DFT results

We ran harmonic transition-state theory on RPBE//rev-vdW-DF2 on the reaction Ru(tmm)(CO)3* → Ru(CH2C(CH)CH2)(CO)3* + H* on Ru(10-15) precovered with 8.9 NH per nm² (1.69 nm² cell, tmm: trimethylenemethane) (remark: may be too fast, as any rise to the separated fragments isn't counted; the reactant is unbound in this method, so this means little) and found that its log10(k_f/s⁻¹) at 200 °C is 2.0, its log10(k_f/s⁻¹) at 300 °C is 3.9 and its log10(k_f/s⁻¹) at 400 °C is 5.3.
When the surface reaction Ir(acac)2(ads) + O(ads) → Ir(CH3C(O)CHC(CH2)O)(acac)(ads) + OH(ads) on Ir(100) (acac: acetylacetonate) is calculated with harmonic transition-state theory on rev-vdW-DF2 (remark: this method missed its lab check on barriers; the barrier may be too low, as DFT didn't follow the whole path; the barrier may be far too high, as the path may not begin at the reactant's lowest pose), the common logarithm of the rate constant of the forward reaction in s⁻¹ per site, at 200 °C and unit coverages is -1.1, the common logarithm of the rate constant of the forward reaction in s⁻¹ per site, at 300 °C and unit coverages is 1.0, the common logarithm of the rate constant of the forward reaction in s⁻¹ per site, at 400 °C and unit coverages is 2.6 and the common logarithm of the rate constant of the back reaction in s⁻¹ per site, at 300 °C and unit coverages is -4.1.
We ran harmonic transition-state theory on RPBE//rev-vdW-DF2 on the reaction Co(acac)3* → Co(acac)2* + acac* on Co/Si-terminated CoSi(100) precovered with 5.1 Cl per nm² (1.56 nm² cell, acac: acetylacetonate) (remark: only an estimate, as no saddle converged; may be too fast, as any rise to the separated fragments isn't counted; the reactant is unbound in this method, so this means little) and found that its log10(k_f/s⁻¹) at 200 °C is -33.8, its log10(k_f/s⁻¹) at 300 °C is -26.2 and its log10(k_f/s⁻¹) at 400 °C is -20.8.
We ran harmonic transition-state theory on r2SCAN+rVV10//rev-vdW-DF2 on the reaction Rh(C2H4)2(acac)* → Rh(CH3C(O)CHC(CH2)O)(C2H4)2* + H* on Rh(111) precovered with 6.4 CH3 per nm² (1.57 nm² cell, acac: acetylacetonate) (remark: the same calculation in rev-vdW-DF2 missed its lab check on clean surfaces' barriers; the barrier may be too high, as the path starts above the reactants' lowest state; the slab's lower magnetic state isn't used; may be too fast, as any rise to the separated fragments isn't counted) and found that its log10(k_f/s⁻¹) at 200 °C is 4.7, its log10(k_f/s⁻¹) at 300 °C is 5.7 and its log10(k_f/s⁻¹) at 400 °C is 6.4.
We ran harmonic transition-state theory on r2SCAN+rVV10//rev-vdW-DF2 on the reaction Al(acac)Cl* → Al(acac)* + Cl* on Al-terminated Ni2Al3(10-11) (acac: acetylacetonate) (remark: the same calculation in rev-vdW-DF2 missed its lab check on barriers; the saddle has no imaginary mode on a rigid slab) and found that its log10(k_f/s⁻¹) at 200 °C is 5.4, its log10(k_f/s⁻¹) at 300 °C is 6.7, its log10(k_f/s⁻¹) at 400 °C is 7.5 and its common logarithm of the rate constant of the back reaction in s⁻¹ per site, at 300 °C and unit coverages is 9.5.
We ran harmonic transition-state theory on r2SCAN+rVV10//rev-vdW-DF2 on SiHCl3* → SiCl3* + H* on Ni/Si-terminated NiSi(111) with 0.6 iPr-dad per nm² (1.54 nm² cell, iPr-dad: 1,4-diisopropyl-1,4-diazabutadiene) (remark: the same calculation in rev-vdW-DF2 missed its lab check on clean surfaces' barriers; may be too fast, as any rise to the separated fragments isn't counted) and found that its log10(k_f/s⁻¹) at 200 °C is 9.4, its log10(k_f/s⁻¹) at 300 °C is 9.8, its log10(k_f/s⁻¹) at 400 °C is 10.1 and its log10 γ (reaction probability per gas-phase collision with the surface, no blocking by the layer, 300 °C) is -1.9.
When the reaction AlH(hfac)* → AlH* + hfac* on Al/Cu-terminated θ-CuAl2(101) (hfac: hexafluoroacetylacetonate) is calculated with harmonic transition-state theory on rev-vdW-DF2 (remark: this method missed its lab check on barriers; the saddle has no imaginary mode on a rigid slab), the log10(k_f/s⁻¹) at 200 °C is -1.3, the log10(k_f/s⁻¹) at 300 °C is 1.3 and the log10(k_f/s⁻¹) at 400 °C is 3.2.
We ran harmonic transition-state theory on rev-vdW-DF2 on the dissociation of adsorbed MoBr4 into adsorbed MoBr3 and Br on CO-precovered Mo(110) (10.7 CO per nm²) (1.12 nm² cell) (remark: this method missed its lab check on clean surfaces' barriers; it may split as it lands; a ligand has nearly left the adsorbed molecule; may be too fast, as any rise to the separated fragments isn't counted) and found that its log10(k_f/s⁻¹) at 200 °C is 8.8, its log10(k_f/s⁻¹) at 300 °C is 9.4 and its log10(k_f/s⁻¹) at 400 °C is 9.9.